r2SCAN gives orthorhombic CuRhGeS₄ (space group Imma) (remark: without LO-TO splitting) a highest Γ-point phonon frequency of 406 cm^-1. r2SCAN gives monoclinic Ba₂LaCu₅S₆ (barium lanthanum copper sulfide) (space group C2/m) an ε_s of 15.0. r2SCAN predicts that rhombohedral HgCdO₂ (mercury cadmium oxide) (space group R3̄m) has a calculated minimum vertical gap between the valence and conduction bands of 0.91 eV and a calculated band gap in the presence of spin-orbit coupling of 0.95 eV. r2SCAN predicts that SrYCuS3 (space group Pnma) (at 600 K) has a lattice thermal conductivity κ_L in the a direction of 0.95 W m-1 K-1, a b-direction phonon thermal conductivity k_ph of 1.9 W m-1 K-1 and a phonon thermal conductivity parallel to c of 0.89 W m-1 K-1. r2SCAN gives monoclinic GaSi₃C₃N (space group Pm) a stiffness coefficient c46 of -1.0 GPa. r2SCAN + SOC gives hexagonal NaSrP (sodium strontium phosphide) (space group P6̄2m) a conductivity-to-relaxation-time ratio (undoped, a direction, 900 K) of 3.7e-05 ×10¹⁸ per Ω m s and an undoped conductivity σ along lattice vector c divided by scattering time τ at 900 K of 0.00021 ×10¹⁸ per Ω m s. r2SCAN+rVV10 gives monoclinic TeSe₂ (space group C2) (temp. 300 K) a lattice thermal conductivity κ_L in the a direction of 1.1 W m-1 K-1, a b-direction phonon thermal conductivity k_ph of 1.6 W m-1 K-1 and a phonon thermal conductivity parallel to c of 3.6 W m-1 K-1. r2SCAN+U+rVV10 gives double perovskite Cs₂NaFeCl₆ (temp. 300 K) an ω at 50% κ_ph accumulation of 36 cm^-1 and an ω at 90% κ_ph accumulation of 183 cm^-1. r2SCAN+U predicts that trigonal MgMnSbO₆ (space group P3̄1c) has an average on-site force constant of Mg of 101 N/m, an average on-site force constant of Mn of 347 N/m, an average on-site force constant of Sb of 397 N/m and an average on-site force constant of O of 213 N/m. r2SCAN gives hexagonal Yb₄OCl₆ (space group P6₃mc) a vibrational free energy F_vib at T = 50 K of 27 meV atom⁻¹, a vibrational free energy F_vib at T = 100 K of 22 meV atom⁻¹, a vibrational free energy F_vib at T = 200 K of -2 meV atom⁻¹, a vibrational free energy F_vib at T = 298 K of -37 meV atom⁻¹, a vibrational free energy F_vib at T = 600 K of -186 meV atom⁻¹ and a vibrational free energy F_vib at T = 1000 K of -443 meV atom⁻¹. r2SCAN predicts that orthorhombic Cu₃TaSe₂S₂ (space group Cmm2) has a shortest Ta–S bond length of 2.31 Å, a shortest Cu–S bond length of 2.33 Å and a shortest Ta–Se bond length of 2.44 Å. r2SCAN and HSE06 gives Cu4O(AsO4)2 (space group P-1) a frequency of the strongest IR mode of 724 cm^-1, an integrated IR intensity (strongest peak) of 1059 km/mol, a total IR intensity of 8273 km/mol and a highest polar LO phonon frequency of 919 cm^-1.